Computed values

1. alpha-iron: revPBE+D3 longitudinal speed of sound 6.42 km/s, transverse speed of sound 3.47 km/s, Debye temperature 515 K; vs experimental value: longitudinal speed of sound 5950 m/s, or 5.95 km/s (298 K, electrolytic iron), transverse speed of sound 3.25 km/s (bcc, 298 K), Debye temperature 470 K (α, bulk)